First-principles data

According to transition-state theory on r2SCAN+rVV10, the reaction O-H* + Hf(NEtMe)4 → O-Hf(NEtMe)3* + HNEtMe (Hf(NEtMe)4 = tetrakis(ethylmethylamido)hafnium) at a full inhibitor layer of ethanol (bound by EtOH + OH* → C2H5O* + H2O; 5.9 per nm²) on amorphous HfO$_{2}$ surface bearing 6.7 OH groups per nm² (1.19 nm² cell, gas at 10 Pa) (remark: not checked against measurements; a lower path may exist; crowded by its periodic images; from a constrained structure, not a true saddle; one patch of a glass that a learned potential made; with estimated vibrations) has a log10 of the attempt frequency for reaction from the adsorbed state in s⁻¹ at 250 °C of 9.4 and a log10 of the first-order rate constant for reaction of the adsorbed species, in s⁻¹, at 250 °C of -40.1. According to r2SCAN+rVV10, tricarbonyl(trimethylenemethane)ruthenium adsorbed on a full inhibitor layer of butylphosphonic acid (bound by BuPO3H2 → PC4H10O3* + H*; 2.8 per nm²) on wz-CoO(0001) with 5.7 bridging OH nm⁻², as a model of the native oxide on cobalt (1.40 nm² cell) has a minimum distance between hydrogen atoms of the molecule and hydrogen atoms of the inhibitors of 2.17 Å, a precursor Ru height above the top non-hydrogen atom of the undisturbed layer of -0.6 Å and a net Bader charge on the adsorbed molecule of 0.00 e. According to transition-state theory on r2SCAN+rVV10, the reaction O-H* + Si(nPr)(OMe)3 → O-Si(nPr)(OMe)2* + MeOH (Si(nPr)(OMe)3 = trimethoxy(propyl)silane) on amorphous WO3 with 4.1 OH per nm² (a model of tungsten's native oxide) (1.46 nm² cell, gas at 10 Pa) (remark: this method missed its lab check on sticking probabilities; a higher saddle may lie on the way; an approximate top, which may be no true saddle; one patch of a glass that a learned potential made; with estimated vibrations) has an Arrhenius activation energy at 250 °C, relative to the adsorbed state of 0.74 eV, a log10 of the attempt frequency for reaction from the adsorbed state in s⁻¹ at 250 °C of 11.2, a log10 of the first-order rate constant for reaction of the adsorbed species, in s⁻¹, at 250 °C of 4.1, a log10 of the back-reaction rate constant in s⁻¹ at 250 °C of -0.1 and a log10 of the reaction probability per surface collision at 250 °C of -4.7. At the transition-state theory on optB88-vdW//r2SCAN+rVV10 level, tetrakis(tert-butoxo)hafnium adsorbed on amorphous Si$_{3}$N$_{4}$ with F and NH surface densities of 4.3 and 4.3 nm⁻², respectively (1.16 nm² cell, gas at 10 Pa) (remark: not checked against measurements; crowded by its periodic images; one patch of a glass that a learned potential made; the slab has a lower form) shows a lg θ$_{eq}$ for molecular adsorption at 250 °C, with no reactions considered of -2.1. According to r2SCAN+rVV10, tricarbonyl(trimethylenemethane)ruthenium adsorbed on a full inhibitor layer of (3-aminopropyl)triethoxysilane (bound by APTES → SiC9H22NO3* + ½ H2; 1.3 per nm²), less one molecule per cell, on clean ruthenium (0001) surface (1.57 nm² cell) has a nearest-neighbour distance from the molecule's C to surface Ru of 2.43 Å, a precursor Ru height above the top non-hydrogen atom of the undisturbed layer of -2.3 Å and a net Bader charge on the adsorbed molecule of -0.25 e. At the transition-state theory on optB88-vdW//r2SCAN+rVV10 level, the reaction Mo(cht)(CO)3 → Mo(cht)(CO)2* + CO* (Mo(cht)(CO)3 = tricarbonyl(cycloheptatriene)molybdenum) at a full inhibitor layer of butanal (bound by butanal → C4H7O* + ½ H2; 4.0 per nm²), less one molecule per cell, on bare W(110) (1.48 nm² cell, gas at 10 Pa) (remark: not checked against measurements; a higher saddle may lie on the way; a spectator ligand has slipped on or left its metal; from a constrained structure, not a true saddle; the inhibitors move aside, over an unknown barrier; the product can fall back, so it assumes a further step that takes 1 s; with estimated vibrations) shows a log10 of the site-normalized net reaction rate in s⁻¹ at 150 °C, with competing channels neglected of -0.5, a log10 of the site-normalized net reaction rate in s⁻¹ at 250 °C, with competing channels neglected of -0.5 and a log10 of the site-normalized net reaction rate in s⁻¹ at 350 °C, with competing channels neglected of -0.5. At the transition-state theory on r2SCAN+rVV10 level, the reaction [C6H5N]H* + Hf(NMe2)4 → [C6H5N]Hf(NMe2)3* + HNMe2 (Hf(NMe2)4 = tetrakis(dimethylamido)hafnium) at a full inhibitor layer of aniline (bound by aniline → C6H6N* + H*; 2.7 per nm²) on bare NiSi(010), in the setting Pnma, whose b is the shortest axis (1.13 nm² cell, gas at 10 Pa) (remark: not checked against measurements; other bonds change too; the slab has a lower form; with estimated vibrations) shows a −k$_{B}$ d ln k$_{des}$/d(1/T) of the gaseous product at 250 °C of 0.75 eV, a log10 A (s⁻¹) for desorption of the gaseous product at 250 °C of 18.5 and a log10[k$_{des}$(product) (s⁻¹)] at 250 °C of 11.2. According to transition-state theory on optB88-vdW//r2SCAN+rVV10, the reaction Co(CO)3(NO) → Co(CO)3* + NO* on clean (100) surface of TiN (1.16 nm² cell, gas at 10 Pa) (remark: r2SCAN+rVV10 missed its lab check on sticking probabilities; its electronic state is in doubt; the adsorbed molecule has a nearly broken bond; the saddle may be that of another motion; with estimated vibrations) has a log10 of the first-order rate constant for reaction of the adsorbed species, in s⁻¹, at 250 °C of 3.0. According to HSE06-D3(BJ)//r2SCAN+rVV10, the reaction O-H* + Co(iPr-amd)2 → O-Co(iPr-amd)* + HiPr-amd (Co(iPr-amd)2 = bis(N,N'-diisopropylacetamidinato)cobalt) at a full inhibitor layer of (dimethylamino)trimethylsilane (bound by SiMe3(NMe2) + H* → SiC3H9* + C2H7N; 2.8 per nm²), less one molecule per cell, on amorphous SiO2 with 4.1 OH per nm² (1.45 nm² cell) (remark: not checked against measurements; one patch of a glass that a learned potential made; the slab has a lower form) has a TS energy relative to separated reactants of -0.33 eV, an energy barrier with respect to the adsorbed state of 0.52 eV, a ΔE‡ shift of the TS level by the inhibitor (inhibited − uninhibited, best site on each) of 0.65 eV, a reaction energy before product desorption, relative to the separated reactants of -1.12 eV and a net reaction energy with reactants and products at infinite separation of -0.01 eV. According to optB88-vdW//r2SCAN+rVV10, the reaction Ru(EtCp)2 → C14H17Ru* + H* (by C-H scission, with the H going to the surface's N; Ru(EtCp)2 = bis(ethylcyclopentadienyl)ruthenium) on bare tetragonal W2N(001), of the β-Mo2N type (1.46 nm² cell) (remark: r2SCAN+rVV10 missed its lab check on barriers; crowded by its periodic images; its electronic state is in doubt; the slab has a lower form) has a TS energy relative to separated reactants of -1.68 eV. At the r2SCAN+rVV10 level, the reaction MoCl5 → MoCl5* (between the inhibitors) at a full inhibitor layer of butanal (bound by butanal → C4H7O* + ½ H2; 6.1 per nm²), less one molecule per cell, on clean cobalt (0001) surface (1.47 nm² cell) (remark: not checked against measurements; the adsorbed precursor is ionized, so this holds only at about one per cell; the inhibitors move aside, over an unknown barrier; the reference layer relaxed to a lower form; the top may be a constrained point on the way into the layer) shows an energy barrier with respect to the adsorbed state of 0.44 eV. At the optB88-vdW//r2SCAN+rVV10 level, the reaction Ru(tmm)(CO)3 → Ru(tmm)(CO)2* + CO (Ru(tmm)(CO)3 = tricarbonyl(trimethylenemethane)ruthenium) at a full inhibitor layer of (dimethylamino)trimethylsilane (bound by SiMe3(NMe2) + H* → SiC3H9* + C2H7N; 3.4 per nm²), less one molecule per cell, on Si(100)-(2×1), with one OH and one H on each dimer, and every OH on the same side of the row (1.18 nm² cell) (remark: not checked against measurements; from a constrained structure, not a true saddle) shows a TS energy relative to separated reactants of 0.98 eV, an energy barrier with respect to the adsorbed state of 1.95 eV and a ΔE‡ shift of the TS level by the inhibitor (inhibited − uninhibited, best site on each) of 0.04 eV. According to r2SCAN+rVV10, the reaction Mo(NMe2)3* + H2 → MoH(NMe2)2* + HNMe2 on Cu2O(100) with 5.6 bridging OH per nm² (a model of copper's native oxide), carrying the product of O-H* + Mo(NMe2)4 → O-Mo(NMe2)3* + HNMe2 (1.43 nm² cell) (remark: a structure isn't fully relaxed) has a Mo-H distance of the bond formed in the reaction, in the product geometry of 1.70 Å. According to transition-state theory on rev-vdW-DF2//r2SCAN+rVV10, the reaction HfCp(NMe2)3 → Hf(C5H5)(NMe2)2* + NMe2* (HfCp(NMe2)3 = (cyclopentadienyl)tris(dimethylamido)hafnium) at a full inhibitor layer of isopropanol (bound by iPrOH → C3H7O* + ½ H2; 3.4 per nm²) on clean copper (111) surface (1.48 nm² cell, gas at 10 Pa) (remark: not checked against measurements; the inhibitors move aside, over an unknown barrier; with estimated vibrations) has a log10 of the first-order rate constant for reaction of the adsorbed species, in s⁻¹, at 250 °C of -13.7. According to transition-state theory on r2SCAN+rVV10, the reaction C2H3O2* + H2O → AcOH + OH* at a full inhibitor layer of acetic acid (bound by AcOH + OH* → C2H3O2* + H2O; 4.1 per nm²) on amorphous MoO3 with 4.1 OH per nm² (a model of molybdenum's native oxide) (1.46 nm² cell, gas at 10 Pa) (remark: this method missed its lab check on layers' densities and losses; an upper limit; from a constrained structure, not a true saddle; one patch of a glass that a learned potential made; the loss may only thin the layer; with estimated vibrations) has a log10 of the site-normalized net reaction rate in s⁻¹ at 150 °C, with competing channels neglected of 0.8, a log10 of the site-normalized net reaction rate in s⁻¹ at 250 °C, with competing channels neglected of 1.3, a log10 of the site-normalized net reaction rate in s⁻¹ at 350 °C, with competing channels neglected of 1.6 and a log10 of the site-normalized net reaction rate in s⁻¹ at 450 °C, with competing channels neglected of 1.9. At the transition-state theory on r2SCAN+rVV10 level, the reaction Mo(cht)(CO)3 → Mo(cht)(CO)3* (between the inhibitors; Mo(cht)(CO)3 = tricarbonyl(cycloheptatriene)molybdenum) at a full inhibitor layer of bis(dimethylamino)dimethylsilane (bound by SiMe2(NMe2)2 → SiC6H17N2* + ½ H2; 2.0 per nm²) on clean molybdenum (110) surface (1.54 nm² cell, gas at 10 Pa) (remark: not checked against measurements; from a constrained structure, not a true saddle; the inhibitors move aside, over an unknown barrier; the top may be a constrained point on the way into the layer; with estimated vibrations) shows a log10 of the attempt frequency for reaction from the adsorbed state in s⁻¹ at 250 °C of 10.1.